| formula | symmetry | case | theory | remark | result |
|---|---|---|---|---|---|
| As4Se7 | P-1 | - | r2SCAN+D3(BJ) | - | D(E) averaged from about 0.4 eV below to about 0.4 eV above EF 0.248 states/eV per atom |
| TiRuPt | P63/mmc | - | PET-OMAD-S (machine-learned potential) | - | E_form -0.61 eV atom⁻¹ |
| Na2Fe2OSe2 | I4/mmm | - | r²SCAN | without LO-TO splitting | highest optical phonon frequency at Γ 449 1/cm |
| NbAl | P6_3/mmc | - | r²SCAN | - | D(E) averaged from about 0.2 eV below to about 0.2 eV above EF 0.579 states/eV per atom; Fermi-surface average of vF 5.346 10⁵ m/s; G_VRH 69.92 GPa; Hill Young's modulus EH 181.3 GPa; C11 221.9 GPa; C12 140.0 GPa |
| CsTaOBrCl3 | P1 | - | r²SCAN | - | cell volume per atom 28.9 A^3/atom |
| HfMoGe4 | C2/m | - | rev-vdW-DF2 | doubtful: it includes the strain energy of another functional's geometry | E_form -0.20 eV atom⁻¹ |
| InMnGaF6 | P312 | +1.5% biaxial strain in the (0001) plane | PET-OMat-S (machine-learned potential) | - | lowest q = 0 optical phonon frequency ν_opt (minus sign if imaginary) 55.97 1/cm |
| TlGa3Al2Sb6 | P3m1 | - | HISS | - | conduction-band effective mass 0.11 m₀ |
| BeAlSiPN2 | Cc | - | r2SCAN+D3(BJ) | doubtful: it includes the strain energy of another functional's geometry | E_form -0.95 eV atom⁻¹ |
| CuBC4N4 | P-43m | - | BLYP | - | cell volume per atom 16.5 A^3/atom |
| RbCdClBr2 | P2_1/m | +0.75% biaxial strain in the (001) plane | PET-OMAD-S (machine-learned potential) | - | strain energy Es 0.215 meV atom⁻¹; ⟨σ∥⟩ (tension positive) 0.144 GPa |
| ScTaO4 | C2/m | - | r2SCAN+D3(BJ)-ATM | - | low-frequency dielectric constant 16.3 |
| CrGa2O4 | P-3m1 | - | rVV10 | - | bulk modulus 86 GPa |
| Mg2Al2Te4Se | P-3m1 | +0.5% uniaxial strain along [1-100] | PET-OMAD-S+D3(BJ) (machine-learned potential) | - | strain energy Es 0.091 meV atom⁻¹; applied uniaxial stress (σ > 0 for tension) 0.252 GPa |
| CsRb2Ir3Se6 | Cm | - | HSE | - | lowest q = 0 optical phonon frequency ν_opt (minus sign if imaginary) 63.12 1/cm |
| Hf2N2S | P6_3/mmc | - | PET-OMAD-S (machine-learned potential) | - | C44 77.18 GPa; Hill-averaged Poisson ratio 0.310; polycrystalline longitudinal sound velocity 5.263 km/s; speed of sound (shear waves, polycrystal) 2.760 km/s; elastic Debye temperature θD 382.3 K |